r2SCAN meta-GGA gives Al [Fm-3m, No. 225] (pulled along [111] under a steady isostatic pressure of 4 GPa, otherwise free to deform, stress and strain zeroed after pressurization) an ε_trans along [1-10] at ε_axial = +15% of -2.6 %.
LAK on r2SCAN geometries gives an O atom (of a hydroxyl; neighbours Zn at 1.92 Å (which has 4 O), Zn at 1.99 Å (5 O); H at 0.964 Å; 0.96 Å from the defect) at interstitial H (charge +1; as a hydroxyl; nearest metals Zn at 2.4 Å, Zn at 2.5 Å, Zn at 2.7 Å, Ga at 3.1 Å and Ga at 3.1 Å) in amorphous mixed oxide of indium, gallium and zinc in the atomic proportions 1:2:1 (remark: such values missed their lab check; a learned potential made the glass; the sign means little, as η is near 1) a ¹⁷O QCC (C_Q) of 7.33 MHz and an electric-field-gradient (EFG) asymmetry η of 0.95.